Simulation summary

Within GGA-PBEsol, KBe2BO3F2 [R32] (pressure: 10 GPa) is found to have a ΔV/V of -24.85 %.

ordered Hg0.5Zn0.5S [P3m1] (pressure: 3 GPa) was studied in r²SCAN, where its ΔV/V equals -4.112 %.

silver gold bromide (AgAuBr2) [P3m1] (pressure: 1.5 GPa) was studied in PBE+D3(BJ), where its ΔV/V equals -5.533 %.

MgZn2O3 [P3m1] (at 2 GPa) was studied in GGA-PBE, where its ΔV/V equals -1.510 %.